Crystal, Space group, Case, Method, Result
orthorhombic bismuth selenide, Pnma, "(010)-oriented surface, 6.2 Å film", HSE06@PBE, E_vac − E_VBM 5.33 eV
orthorhombic Ta2MoSi6, C222, "(001)-oriented surface, 19.6 Å film", DFT-PBE, vacuum work function 3.96 eV